Computed values

| crystal | symmetry | case | method | remark | result |
|---|---|---|---|---|---|
| Ti | P63/mmc | nickel diffusion via vacancies, on the Ti sublattice, in a pair with one Ti vacancy | optB86b-vdW on r²SCAN geometries | the same calculation in r2SCAN missed its lab check on differences between solutes; a lower path may be missing | activation energy for diffusion including vacancy formation, thermal equilibrium vacancies 2.86 eV; extrinsic diffusion activation energy (fixed vacancy concentration) 0.68 eV |
| unmodified aluminum (111) | - | ordered monolayer of the carboxylic acid C9H18O2 (R-COOH → RCOO* + ½ H2, R = octyl), coverage 4.15 molecules nm⁻², 2 per surface cell | rev-vdW-DF2 | - | number of gauche defects in the chains 0 per cell; mean count of surface attachment bonds 2 per molecule; mean molecule–substrate oxygen–aluminum bond distance 1.92 Å |
| hydroxylated α-Al2O3(0001), with 15.3 bridging OH per nm² | - | band of the rock of CH3 bonded to N (mixed with the bend of OH bonded to two Al; the 2nd highest in wavenumber of 3 such; 2 modes per cell) at the reacting site before the step O-H* + O-SiMe2(NMe2)* → (O)2SiMe2* + HNMe2 (earlier: SiMe2(NMe2)2 binds at O-H and loses NMe2 as HNMe2), 1.4 nm² cell | rev-vdW-DF2 | not checked against measurements | IR intensity per cell with the field normal to the surface 2.9 km/mol |
| decomposition of (CH3)3CNH2* into CH3C(CH2)(CH3)NH2* and H* over Ir(111) with MeCp preadsorbed at 1.9 × 10¹⁴ cm⁻² | - | lateral cell area: 1.61 nm² | optB88-vdW//rev-vdW-DF2 | the same calculation in rev-vdW-DF2 missed its lab check on clean surfaces' barriers | activation energy from the adsorbed reactant 1.01 eV |
| CO* decomposition to C* and O* over carbon-covered Rh(211) (5.6 C adatoms per nm²) | - | lateral cell area: 1.07 nm² | harmonic transition-state theory on optB88-vdW//rev-vdW-DF2 | the same calculation in rev-vdW-DF2 missed its lab check on clean surfaces' barriers; the surface itself rearranges; the layer has a lower arrangement that the search missed; the layer rearranges into a lower form than its reference | decadic logarithm of the forward rate coefficient in s⁻¹ at 200 °C -17.2; decadic logarithm of the forward rate coefficient in s⁻¹ at 300 °C -12.2; decadic logarithm of the forward rate coefficient in s⁻¹ at 400 °C -8.6; log10 of the reverse rate constant in s⁻¹ at 300 °C, per site at unit coverages 0.7 |
| MgO | Fm-3m | B on Mg's site next to Na on Mg's site, charge +1, spin 1/2, about C1 symmetry | DD-PBE0 on HSE06 geometries | - | net spin magnetization summed over all B sites 0.00 electrons; net spin magnetization summed over all Mg sites -0.01 electrons; net spin magnetization summed over all Na sites 0.00 electrons; net spin magnetization summed over all O sites 1.01 electrons |
| Nb on Hf's site near the interface of monoclinic HfO2(001) on amorphous SiO2 | - | distance from interface 2 into m-HfO2: 1.0 Å, site bonded to 7 oxygen atoms | HSE06 | one site in one model | integrated spin density in charge state 0 1 Bohr magnetons; d(Nb–O), shortest bond of the Nb atom, q = 0 1.898 Å; q_IAO(Nb), charge state 0 1.64 e; largest Hirshfeld-projected spin on any one atom, an Nb atom, charge state 0 0.76 Bohr magnetons |
| Ge dangling bond (backed by three O) with added O near the interface of GeO2 on Ge(001) | - | at a depth of 3.6 Å in amorphous GeO2 from interface 2 | r2SCAN | one site in one model; the site was built around H, so may be tight; a lower structure may be missing; the passivant also bonds to other atoms; not checked against measurements | oxygen binding energy (positive when bound, relative to the free atom) for a charge-conserving reaction at q = +1 5.56 eV |
| rutile TiO2 | P42/mnm | copper replacing titanium | r2SCAN | this charge state isn't settled | distance between Cu and its nearest neighbor O in the +1 charge state 1.90 Å; magnitude of the Cu displacement from its lattice site for defect charge +1 0.18 Å |
| amorphous-phase HfF4 | - | ligand transfer F* + HCOOH → HCOO* + HF, which hands HCOO to a top Hf atom (originally bonded to 6 F), A = 1.39 nm² per surface cell | r²SCAN+rVV10 | one site of one small amorphous model | ZPE correction to the activation energy from the adsorbed state -0.10 eV; zero-point energy correction to the transition-state energy, relative to the separated reactants -0.02 eV; ZPVE correction to the adsorption energy before reaction 0.08 eV; ZPE correction to the reaction energy (separated reactants → separated products) -0.06 eV |
| adsorbate-free InN(11-20) | - | reaction Al(CH3)3(g) → Al(CH3)2* + CH3* (dissociative adsorption; Al(CH3)2 goes to the N atom and CH3 to the In atom) at two bonded surface atoms (bare In and bare N), lateral cell area of 1.40 nm² | HSE06-D3(BJ)//r²SCAN+rVV10 | r2SCAN+rVV10 missed its lab check on barriers; the saddle covers only part of the step; the saddle may be that of another motion | activation energy with respect to the adsorbed reactant 0.42 eV; ΔETS with reactants at infinite separation as reference -2.55 eV; reverse activation energy 0.18 eV |
| bond scission of adsorbed Al(CH3)Cl2 that gives AlCl2* and CH3* on the Al-terminated (10-11) surface of Ni2Al3 | - | - | harmonic transition-state theory on rev-vdW-DF2 | this method missed its lab check on barriers | decadic logarithm of the forward rate coefficient in s⁻¹ at 200 °C 5.5; decadic logarithm of the forward rate coefficient in s⁻¹ at 300 °C 6.6; decadic logarithm of the forward rate coefficient in s⁻¹ at 400 °C 7.4; log10 of the reverse rate constant in s⁻¹ at 300 °C, per site at unit coverages 9.0; log10 of the reaction probability per gas-surface collision at 300 °C 0.0 |
| AlSb | - | oxygen replacing antimony, off-centre O configuration, q = +1, n_def = 1 × 10^20 cm^-3, phonon–electron scattering omitted | PBEsol (partly with r²SCAN force constants) + T-matrix and Boltzmann transport | the same calculation in r2SCAN missed its lab check on dopants that give free carriers | lattice thermal conductivity κL at room temperature in the mass-only approximation for defect scattering 26.7 W/m-K |
| amorphous In-Ga-Zn oxide (In:Ga:Zn = 4:2:3) | - | O atom (neighbours Ga at 1.83 Å (which has 4 O), Zn at 2.00 Å (4 O), In at 2.11 Å (5 O); 2.72 Å from the defect) at an O vacancy (charge 0; the missing O was bonded to 2 In and 2 Zn; nearest metals Zn at 1.8 Å, In at 1.9 Å, Zn at 2.1 Å, In at 2.4 Å and Ga at 3.4 Å), 1 eV broadening, energy scale calibrated to ZnO's measured peak | r²SCAN with half a core hole | such values missed their lab check; a learned potential made the glass | O K-edge absorption threshold (taken at a cross-section of 0.25 Mb) 530.95 eV; E_centroid (O K-edge XAS, 528–548 eV) 539.01 eV; energy of the 1st of 5 peaks in the oxygen K-edge X-ray absorption spectrum 533.2 eV; O K-edge absorption peak energy (2nd of 5 peaks) 537.8 eV; O K-edge XANES peak position (peak 3 of 5) 539.7 eV; O K-edge NEXAFS peak position (4th of 5) 542.2 eV |
| scandium and hydrogen co-doped monoclinic ZrO2 (P21/c) with cation-site and anion-site dopant fractions of 6.25% and 3.12% respectively | - | σ = 0, single SQS configuration, Zr30Sc2O62H2 | LDA | - | mean static dielectric constant at fixed strain 18.8; smallest eigenvalue of the static εr tensor at zero strain change 15.7; intermediate principal static dielectric constant (strain-clamped) 19.7; maximum principal static dielectric constant, strain-clamped 21.1 |
| amorphous mixed oxide of indium, gallium and zinc in the atomic proportions 3:1:1 | - | 14 Zn atoms, defect-free quenched configuration #6 | r2SCAN | such values missed their lab check; a learned potential made the glass | site-averaged absolute value of C_Q for ⁶⁷Zn (all Zn sites) 21.0 MHz; magnitude of the ⁶⁷Zn quadrupole coupling constant C_Q averaged over the 11 atoms with 4 O nearest neighbors 18.7 MHz |
| 4H-SiC | - | rhodium replacing silicon, 4H host, spin-1 center with charge -1 at the hexagonal silicon site, roughly Cs symmetric | r²SCAN on HSE06 geometries | the ground state is unsure | net spin magnetization summed over all C sites 0.81 electrons; net spin magnetization summed over all Rh sites 0.86 electrons; net spin magnetization summed over all Si sites 0.34 electrons |
| monoclinic HfO2(010) between Pt(111) electrodes | - | O atom (bonded to 3 Hf at 1.99 to 2.16 Å; 2.7 Å from the defect's centre; 4.4 Å into the monoclinic HfO2(010) from the electrode's outer plane) at H on O's site (1.7 Å into the monoclinic HfO2(010) from the electrode's outer plane) in a stack | r2SCAN | one small model of the interface | ground-state Bader charge of O -1.32 e; number of screening electrons drawn onto the core-hole atom in states within roughly 1 eV of the Fermi energy 0.00 |
| single interstitial Ru atom in a-SrTiO3 | - | charge q = 0, average of all cells | HSE06 on r²SCAN geometries | not checked against measurements; a learned potential made the glass; a lower path may be missing | diffusion barrier for 10 Å of travel starting at the global-minimum site 2.88 eV |
| the reaction Al(CH3)2I* → Al(CH3)I* + CH3* on Al/Cu-terminated η2-CuAl(001) (axes b < c < a) | - | - | harmonic transition-state theory on rev-vdW-DF2 | this method missed its lab check on barriers | decadic logarithm of the forward rate coefficient in s⁻¹ at 200 °C 10.9; decadic logarithm of the forward rate coefficient in s⁻¹ at 300 °C 11.3; decadic logarithm of the forward rate coefficient in s⁻¹ at 400 °C 11.5; log10 of the reverse rate constant in s⁻¹ at 300 °C, per site at unit coverages 9.4; log10 of the reaction probability per gas-surface collision at 300 °C 0.0 |
| the aqueous cleavage of the Si-N bond of Si(NH2)2(OH)-NH2 (a cluster model of silicon nitride) by HF with H3PO4 | - | 3 further explicit waters, etchant at 1 mol/L, its parts already together, an alternative to the lowest path found, associative path | ωB97M-V/SMD//B3LYP-D4 | this method missed its lab check; ωB97M-V's Si-N barriers are far below those from measured etch rates | overall free-energy barrier ΔG‡ (25 °C, largest climb from the reactants or any earlier minimum) 43.0 kJ mol⁻¹ |
| gas-phase dissociative ionization e⁻ + Mo(CO)5(NMe3) → Mo(CO)5 + NMe3⁺ + 2 e⁻ | - | - | r²SCAN-D4//ωB97X-D3(BJ) | not checked against measurements | 0 K thermochemical limit for the reaction 8.79 eV |
| reaction ScI3* + Si* → ScI2* + SiI* on Sc/Si-terminated ScSi(010) (axes c < a < b) | - | - | harmonic transition-state theory on r²SCAN+rVV10//rev-vdW-DF2 | the same calculation in rev-vdW-DF2 missed its lab check on barriers; no saddle, and the path may rise further | log₁₀(k1/s⁻¹), forward step, per site with θ = 1 for each adsorbed reactant, T = 200 °C -6.8; log₁₀(k1/s⁻¹), forward step, per site with θ = 1 for each adsorbed reactant, T = 300 °C -3.5; log₁₀(k1/s⁻¹), forward step, per site with θ = 1 for each adsorbed reactant, T = 400 °C -1.1; log10 of the reverse rate constant in s⁻¹ at 300 °C, per site at unit coverages 9.4 |
| pristine β-Ga2O3(010) | - | band of the antisymmetric C-H stretch of CH3 bonded to Si (4 modes per cell) at the reacting site after the step SiMe3(NMe2) → SiMe3* + NMe2*, A_cell = 1.4 nm² | r²SCAN+rVV10 | such values missed their lab check in r2SCAN+rVV10; the product may have lower forms | lowest harmonic frequency in the band 3075 cm^-1; harmonic frequency ω of the band's highest-frequency mode 3088 cm^-1; harmonic frequency ω seen with the IR field perpendicular to the surface plane 3083 cm^-1; harmonic vibrational wavenumber for polarisation in the surface plane 3078 cm^-1 |
| 4H-SiC(1-100) with an overlayer of SiO2 | - | Si atom (bonded to 2 O at 1.64 to 1.66 Å, 1 C at 1.97 Å and 1 Si at 2.48 Å; 1.4 Å from the defect's centre; 1.6 Å into the amorphous SiO2 from the interface) at an O vacancy (charge 0; 2.6 Å into the amorphous SiO2 from the interface) in a stack | r²SCAN ΔSCF on HSE06 geometries | atoms' shifts narrowly missed their lab check; one small model of the interface; the frozen core made Si's shifts 12% too large in test molecules; includes this model's interface dipole | Si 2p binding energy shift with respect to the average in the interior of defect-free 4H-SiC 1.29 eV |
| gaseous CuCl(py) | - | name: chloro(pyridine)copper | binary-encounter-Bethe (BEB) theory on G0W0 levels//ωB97X-D3(BJ) | not checked against measurements | σ_ion (total, electron impact, 10 eV) 0.321 Å²; σ_ion (total, electron impact, 12 eV) 1.23 Å²; σ_ion (total, electron impact, 15 eV) 3.07 Å²; σ_ion (total, electron impact, 20 eV) 6.53 Å²; σ_ion (total, electron impact, 30 eV) 12.2 Å²; σ_ion (total, electron impact, 50 eV) 17.5 Å² |
| elementary step HCHO* → CH2* + O* on the Ru(0001) surface precovered by 3.1 Me-amd nm⁻² | - | 1.59 nm² cell, Me-amd: N,N'-dimethylacetamidinate | harmonic transition-state theory on rev-vdW-DF2 | this method missed its lab check on clean surfaces' barriers; any barrier to entering the layer is left out | log10 of the reactive sticking probability at 300 °C, assuming no blocking by the layer -1.7 |
| a-In-Ga-O (cation ratio In:Ga = 1:1) | - | Ga atom (neighbours O at 1.84, 1.84 and 1.91 Å; H at 1.61 Å; nearest metal Ga at 3.20 Å; 1.61 Å from the defect) at an O vacancy holding one H (charge 0; as H on metal; the missing O was bonded to 1 In and 2 Ga; nearest metals Ga at 1.8 Å, In at 2.1 Å, Ga at 2.8 Å, In at 3.5 Å and Ga at 3.7 Å) | HSE06 on r²SCAN geometries | a learned potential made the glass; it may ionize in a larger cell; this form is never the stable one in HSE06 | spin-up minus spin-down s-electron count in the atomic PAW sphere 0.002 electrons; p-projected spin density integrated over the atomic PAW sphere 0.007 electrons; local d spin magnetization in the PAW sphere 0.000 electrons |
| aniline adsorbed on fluorinated bixbyite In2O3(111), with 10.1 F per nm² | - | molecular adsorption, coverage 0.56 nm⁻² | r²SCAN+rVV10 | one of several forms of this termination; a bond of the surface opens | total Bader charge summed over the adsorbate atoms, net of nuclear charge 0.20 e; VL shift upon adsorption -0.51 eV |
| zinc-blende GaAs | F-43m | Si on Ga's site next to a vacancy of Ga, in its lowest form at each charge | HSE06 | - | formation energy change ΔE_form at the VBM for defect charge -1 and a -1.5% hydrostatic change in cell volume -132 meV; formation energy change ΔE_form at the VBM for defect charge -1 and a +1.5% hydrostatic change in cell volume 111 meV; change in defect formation energy at +2% biaxial strain in the (001) plane, most favorable orientation, charge state -1, Fermi level at the VBM -32 meV; change in defect formation energy at -1% strain under uniaxial stress along [110] for charge state -1, most favorable orientation, Fermi level at the VBM -144 meV; change in defect formation energy at +1% strain under uniaxial stress along [110] for charge state -1, most favorable orientation, Fermi level at the VBM -23 meV |
| ceria (CeO2) | Fm-3m | Cu on Ce's site | r2SCAN | this charge state isn't settled | distance between Cu and its nearest neighbor O in the -2 charge state 1.93 Å; magnitude of the Cu displacement from its lattice site for defect charge -2 1.06 Å; distance between Cu and its nearest neighbor O in the -3 charge state 1.99 Å; magnitude of the Cu displacement from its lattice site for defect charge -3 1.06 Å |
| HfZrO4 | Pc | defect pair of magnesium replacing hafnium and an oxygen vacancy defect, O site, CN = 2 Hf + 1 Zr, ⟨d⟩ = 2.11 Å, M = 0 μB (q = 0) and 1 μB (q = -1) | r2SCAN | this method missed its lab check | acceptor level (0/-) above Ev 3.61 eV; acceptor level (0/-) below Ec 0.86 eV |